Formula & Method & B_0 [GPa] & observed \\
\hline
B1 lead(II) selenide & PBEsol & 54 & bulk modulus = 47.7 GPa (cubic, from elastic constants) \\